Task: estimate the HSE result for Ag$_{3}$Pt [Pm-3m] (+2% biaxial strain in the (111) plane).
Answer: lowest q = 0 optical phonon frequency ν$_{opt}$ (minus sign if imaginary) 100.3 cm^-1

Q: What does GGA-PBEsol give for Ag$_{2}$Pd$_{2}$Zn [I4/mmm]?
A: The lowest q = 0 optical phonon frequency ν$_{opt}$ (minus sign if imaginary) is 90.71 cm^-1.